Computed values

At the PBEsol ΔSCF on r2SCAN+rVV10 geometries level, a surface Ru atom (bonded to 6 Al and 4 Ru, and to Ti of the adsorbate; level with the adsorbate-free surface's top heavy atom) beside reacted TiBr4 (split into Br3Ti (on Al and Ru) and Br (on Ru)) on RuAl(110) (clean surface) (coverage 1.00 per nm²) (remark: its lab check passed, but had no case like this; other products may be lower) shows a Ru 3d5/2 binding energy shift relative to the substrate peak of 0.46 eV.